Simulation summary

PBEsol run on Cd6ZnSe3Te4 (space group R3m) finished: calculated Eg = 0.17 eV
PET-OMat-S (machine-learned potential) run on TaFePtPd (space group I-4m2), -1% biaxial strain in the (001) plane finished: atomic volume = 14.8 Å³/atom
EAM (force field) run on cubic Ni4PdW (space group F-43m, cubic) (remark: without LO-TO splitting) finished: ω_max(Γ) = 427 1/cm
r2SCAN run on SrMgIn2Al (space group I-4m2) finished: c-axis resistivity scaling figure of merit (ρ0λ) = 56.71 10⁻¹⁶ Ω m²